Simulation summary

thallium cadmium triiodide (space group No. 63); HSE06@PBE; theoretical smallest direct gap 2.944 eV
GeSi2O6 (space group No. 21); PET-OMat-S+D3(BJ) (machine-learned potential); volume 15 Å³/atom
cubic lanthanum aluminate (space group No. 221), -1.2% (111) biaxial strain; DFT-PBEsol; lattice constant a 3.749 Å; density 6.744 g/cm³; mean distance to the nearest neighbour 2.026 Å; shortest distance from O to its first shell of neighbours 1.874 Å; longest distance from O to its first shell of neighbours 1.874 Å; strain normal to the (111) plane 0.602 % [lab value: unstrained LaAlO3 (perovskite, Pm-3m): a = 3.79 Å (cubic perovskite cell); unstrained LaAlO3 (pseudocubic perovskite, R-3c): density = 6.51 g/cm³ (single crystal, 298 K)]
MnGa2S4 (space group I-4), spins alternating (110) planes; DFT-PBEsol; largest spin moment on one atom 4.030 μB; energy relative to the ferromagnetic start -10.99 meV per Mn atom
GaLi3K2O4 (space group No. 14), (001) in-plane biaxial strain of +1.6%, no out-of-plane cell relaxation; DFT-PBE; theoretical band gap 3.3 eV
Hf2ZrS6 (space group P-3m1), -0.75% uniaxial strain along [1-100]; PBE+D3(BJ); mean transverse strain 0.128 %
Ti2ScKO6 (space group No. 121); DFT-PBE; hole mass (harmonic mean over directions) 1.078 m_e
MoTaS2Se2 (space group No. 187), (0001) in-plane biaxial strain of +3%, no out-of-plane cell relaxation; PBE+D3(BJ); energy relative to the unstrained cell 23.79 meV/atom; mean in-plane stress, positive in tension 6.503 GPa
MnS2 (space group Fd-3m); DFT-PBE; density of states within about 0.4 eV of the Fermi level 0.357 states/eV per atom; spin polarisation near the Fermi level -9.89 %; largest spin moment on one atom 2.664 μB [lab value: MnS2 (Pa-3): ordered moment = 5 μB (for Mn, 4.2 K)]
CuAu-ordered GaAlAs2 (space group No. 115); r²SCAN+D4 (remark: without LO-TO splitting); highest zone-center phonon 378 cm-1
InYLi2O4 (space group No. 119); DFT-PBEsol (remark: without LO-TO splitting); highest zone-center phonon 517 cm-1
Ga2In2NAs3 (space group No. 6); PET-OMat-S (machine-learned potential); shear modulus (Hill average) 31.46 GPa; Young's modulus (Hill average) 80.50 GPa; Poisson's ratio (Hill average) 0.280; Vickers hardness (empirical estimate) 4.750 GPa; longitudinal speed of sound in a polycrystal 4.317 km/s; transverse speed of sound in a polycrystal 2.388 km/s